First-principles data

When a Zn atom (neighbours O at 1.89, 1.97 and 1.99 Å; H at 1.66 Å; nearest metal Zn at 2.84 Å; 1.66 Å from the defect) at an O vacancy holding one H (charge +1; as H on metal; the missing O was bonded to 2 In and 2 Zn; nearest metals Zn at 1.8 Å, Zn at 1.8 Å, In at 2.6 Å, In at 2.7 Å and Ga at 2.8 Å) in InGaZnO₄ quenched into the amorphous state at 270 K ps⁻¹ is calculated with DFT-r2SCAN (remark: not checked against measurements; a learned potential made the glass; without the cell's charged background, about 0.2 eV higher per unit of positive charge; with the core hole its sign may differ), the initial-state Zn 1s core-level binding energy shift relative to the Zn average in the defect-free film is 0.17 eV and the initial-state Zn 1s core-level shift (CLS) from the same atom's binding energy in the pristine structure is 0.70 eV.